compound  space group  case  functional  remark  result
cubic Ni  Fm-3m  large single-layer 2D island on the (100) terrace, no reconstruction, equilibrium shape at 0 K from the energies of steps running along [010] and [011]  RPBE on rescaled PBEsol geometries  the same calculation in r2SCAN+rVV10 missed its lab check  ratio of the island's greatest width to its least 1.38; share of the island's perimeter (taken by the step along [010]) 4 %; share of the island's perimeter (taken by the step along [011]) 96 %
cubic W  Im-3m  large single-layer 2D island on the (211) terrace, unreconstructed, 2D Wulff shape at 0 K from steps along [-111], [01-1] and [0-11], where the [01-1] and [0-11] steps are those of surfaces tilted towards (111) and (100)  DFT-PBEsol  the same calculation in r2SCAN+rVV10 missed its lab check; not converged with the slab's thickness or the k-mesh  ratio of the island's greatest width to its least 2.03; share of the island's perimeter (taken by the step along [-111]) 64 %; share of the island's perimeter (taken by the step along [01-1] (that of faces tilted towards (111))) 18 %; share of the island's perimeter (taken by the step along [0-11] (that of faces tilted towards (100))) 18 %